DFT results

compound & functional & remark & result \\
\hline
a-Fe68B17Ti15 & r2SCAN & a learned potential made the glass & phonon heat capacity C_v(500 K) in the harmonic approximation 0.501 J g⁻¹ K⁻¹; phonon heat capacity C_v(600 K) in the harmonic approximation 0.509 J g⁻¹ K⁻¹ \\
amorphous Ge15S50Te35 & r2SCAN+rVV10 & a learned potential made the glass & phonon heat capacity C_v(500 K) in the harmonic approximation 0.337 J g⁻¹ K⁻¹; phonon heat capacity C_v(600 K) in the harmonic approximation 0.340 J g⁻¹ K⁻¹ \\
a-Si0.36N0.29H0.35 (density 2.274 g/cm³) & r2SCAN+rVV10 & a learned potential made the glass & average Born effective charge of H -0.46 e; average Born effective charge of N -2.52 e; average Born effective charge of Si 2.48 e \\
amorphous SnO2-doped Ga2O3 (19.8 mol% SnO2) & r2SCAN & a learned potential made the glass & ε(0) 11.745 \\
amorphous Nb2O5-doped HfO2 (24.2 mol% Nb2O5) & r2SCAN+rVV10 & a learned potential made the glass; this method failed its lab check; its conductivities tend to be low & thermal conductivity (Allen-Feldman, 600 K) 0.920 W/(m·K) \\
a-SnO2-Al2O3-ZnO (24.2 mol% ZnO and 21.2 mol% Al2O3, balance SnO2) & r2SCAN with HSE06's shift & a learned potential made the glass & n at 633 nm 1.936 \\
a-Ta2O5-Ga2O3-TiO2 (36.1 mol% TiO2 and 21.3 mol% Ga2O3, balance Ta2O5) & r2SCAN+rVV10 & a learned potential made the glass; this method failed its lab check; its conductivities tend to be low & thermal conductivity (Allen-Feldman, 100 K) 0.388 W/(m·K); thermal conductivity (Allen-Feldman, 150 K) 0.527 W/(m·K); thermal conductivity (Allen-Feldman, 200 K) 0.627 W/(m·K); thermal conductivity (Allen-Feldman, 250 K) 0.700 W/(m·K); thermal conductivity (Allen-Feldman, 400 K) 0.825 W/(m·K); thermal conductivity (Allen-Feldman, 500 K) 0.867 W/(m·K) \\
amorphous Ti63Al20La17 oxide & r2SCAN with HSE06's shift & a learned potential made the glass & calculated optical gap E_opt from Tauc extrapolation 4.279 eV; n at 633 nm 2.202 \\